Calculated properties

Task: estimate the LDA result for Mn2O3 [Ia-3].
Answer: magnetic moment 1.40 Bohr magnetons per atom

Task: estimate the r2SCAN result for γ-Ni2SiO4 (+2% biaxial strain in the (001) plane).
Answer: magnetic moment 0.57 Bohr magnetons per atom

Q: What does r2SCAN give for Co8Fe4GaSi3 [Pm-3m]?
A: The magnetic moment is 1.44 Bohr magnetons per atom.

Task: estimate the WC result for ZrCo5 [P6/mmm].
Answer: magnetic moment 1.05 Bohr magnetons per atom

Q: What does LDA give for BeMnSe2 [I-42d]?
A: The magnetic moment is 0.00 Bohr magnetons per atom.

Task: estimate the OFR2 result for CrNi7 [Fm-3m].
Answer: magnetic moment 0.72 Bohr magnetons per atom

Task: estimate the r2SCAN result for YCrNi4 [F-43m].
Answer: magnetic moment 0.96 Bohr magnetons per atom

Q: What does PBEsol give for AcRuCoO6 [P312] (-3% biaxial strain in the (10-10) plane, other dimensions held)?
A: The magnetic moment is 0.20 Bohr magnetons per atom.

Task: estimate the HSE06 result for CaCr2O5 [P21/m] (on the lattice of SrCr2O5).
Answer: magnetic moment 0.00 Bohr magnetons per atom

Q: What does PBEsol+SOC give for MnPt6In [P4/mmm]?
A: The magnetic moment is 0.50 Bohr magnetons per atom.

Task: estimate the vdW-DF-cx result for Mn5Au [P-62m].
Answer: magnetic moment 3.04 Bohr magnetons per atom

Task: estimate the rVV10 result for InSnCrCl6 [P3].
Answer: magnetic moment 0.33 Bohr magnetons per atom